First-principles data

According to r²SCAN+U, WCrGaO6 [Cmmm, no. 65] has a mass density of 7.14 g/cm³ and a ΔE vs. competing phases of 17 meV atom⁻¹.
At the PBE level, FeCu4S10 [C2/m, no. 12] shows a cell volume per atom of 16.2 Å³ per atom.
At the r²SCANh level, NbAl2LiO6 [R3, no. 146] shows a total magnetic moment per atom of 0.00 μ_B/atom.
At the r²SCAN+rVV10 level, Rb5I4Br [I4/m] shows a total magnetic moment per atom of 0.00 μ_B/atom.
At the r²SCAN+rVV10 level, Ba3InO3N [Pmn21] shows a mass density of 6.16 g/cm³ and an E_coh of 4.84 eV atom⁻¹.
According to r2SCAN, SnRbCs3 [R-3m, no. 166] has a total magnetic moment per atom of 0.00 μ_B/atom.
According to HSEsol, K6S5 [P31m, no. 157] has an enthalpy of formation of -1.04 eV atom⁻¹.
According to r2SCAN, Sn2InK [Cmcm, no. 63] has a mass density of 4.79 g/cm³, a ΔE vs. competing phases of 93 meV atom⁻¹, an E_coh of 2.61 eV atom⁻¹ and a DOS(EF) of 0.28 per eV per atom.
According to an independent-particle absorption spectrum (r²SCAN, shifted to HSE06's gap), IrAg2LiF6 [R-3, no. 148] (gap: HSE06, wavelength: 589, thickness: 500) has a theoretical optical absorption edge minus bandgap of 0.53 eV, a spread in the absorption edge across light polarizations of 0.82 eV, an absorption coefficient at 589 nm of 0.00 per μm, a maximum theoretical power conversion efficiency (PCE) of a solar absorber layer 500 nm thick of 1.2 %, a refractive index at a wavelength of 589 nm of 1.77 and a birefringence at a wavelength of 589 nm of 0.009.
According to PBE, Zn4KSbAs2 [R-3m, no. 166] has a mass density of 4.91 g/cm³, a ΔE vs. competing phases of 4 meV atom⁻¹, an E_coh of 1.99 eV atom⁻¹ and a DOS(EF) of 0.122 per eV per atom.
According to r²SCAN+U, CrMnLu2O7 [P4_1, no. 76] (remark: the magnetic order is undecided) has a maximum local magnetic moment of 2.72 μ_B and a net magnetization of 0.49 T.
According to r2SCAN, Rb34Sr7S24 [P1] has a theoretical electronic band gap of 2.62 eV.
At the BEEF-vdW level, magnesium arsenide [P-4m2, no. 115] shows a theoretical electronic band gap of 1.08 eV. Measurements on Mg3As2 (cubic, Ia-3) find a band gap of 2.6 eV.
At the HSEsol level, PdCa2N2 [Immm, no. 71] shows a theoretical direct gap Eg^dir of 2.60 eV and a mass density of 5.05 g/cm³.
According to r²SCAN+rVV10, HgBiO2I [Pnma, no. 62] has an enthalpy of formation of -0.81 eV atom⁻¹.
According to r2SCAN, SnGa5Ba5 [P-6m2, no. 187] has a total magnetic moment per atom of 0.00 μ_B/atom.